| Compound | Symmetry | System | Theory | Remark | Result |
|---|---|---|---|---|---|
| BN (boron nitride) | #216 | 1/6[11$\bar{2}$](111) slip, glide set, 3% tensile strain normal to the slip plane, including the work done against the constant normal stress | r2SCAN meta-GGA | - | slip vector magnitude 1.474 angstrom |
| CHF$_{3}$/m-HfO$_{2}$($\bar{1}$11) (clean surface) | - | molecular adsorbate, areal density 0.76 nm⁻² | RPBE-D3//r2SCAN+rVV10 | not checked against measurements | energy of adsorption, negative when adsorption is favorable -0.40 eV |